Crystal; Space group; Method; Theoretical band gap [eV]; expt.
Se2 Te1 Zn3; Cc, #9; HSE06; 2.28; -
Cu3 Mg1 Ni4 O48 V16; C2, #5; HSE06; 3.44; -
Li1 O4 Si1 Y1; P2₁/c, #14; HSE06; 6.99; -
Cd1 Hg1 Mg2 S4; I4̄2m, #121; DD-r²SCANH with spin-orbit coupling; 3.22; -
vanadium oxyphosphate (VO(PO₄)); P4/nmm, #129; GW (G₀W₀@r²SCAN); 3.53; -
monoclinic rubidium tantalate; -; r²SCAN; 4.12; -
Au1 K3 Te1; Pnma, #62; G0W0 with spin-orbit coupling; 3.11; -
ZnRh2O4; Fd-3m; DD-r²SCANH with spin-orbit coupling; 2.83; optical gap 2.1 eV (absorption onset, p-type)